DFT results

| formula | system | theory | remark | ¹¹⁵In C_Q [MHz] | quadrupole asymmetry parameter η |
|---|---|---|---|---|---|
| amorphous InGaZnO4 quenched at 270 K/ps | In atom (bonded to 6 O at 2.13 to 2.24 Å), defect-free, melt-quenched sample 4 | r2SCAN meta-GGA | such values missed their lab check, which had only other elements; a learned potential made the glass | -149 | 0.41 |